Simulation summary

[rev-vdW-DF2//r²SCAN+rVV10] ZrO2(-111) (monoclinic, fluorinated surface, 18.0 F/nm²), reaction Zr* + F* + H2(g) → ZrH* + HF(g) at a top Zr atom (originally bonded to 6 F; already out on the surface, 6.4 Å from its lattice site), after surface restructuring, in a cell of 1.33 nm² (remark: not checked against measurements; includes a rearrangement of the surface; the surface has many rebuilt forms, and lower ones may exist; the surface is metastable, as it has a lower form): reaction energy of the ligand's uptake = 2.30 eV
[HSE06-D3(BJ)//r²SCAN+rVV10] clean Y2O3(111), bixbyite (D5_3) structure, reaction YCl3* + pyridine(g) → YCl3(py)* (py = pyridine) at a top Y atom (originally bonded to 5 O), surface area of 1.94 nm² per cell (remark: not checked against measurements; a state may be metastable): reaction energy of the ligand's uptake = -0.42 eV